DFT results

At the GGA-PBE level, a neutral Y vacancy defect in Cu4ScY3 [Im-3m] (32-atom supercell) shows an average outward breathing displacement of the defect's nearest neighbours of 0.129 Å and a greatest distance moved by any host atom of 0.214 Å.

At the LDA level, a 2D form of S2Se4W3 shows an electron affinity χ of 3.80 eV.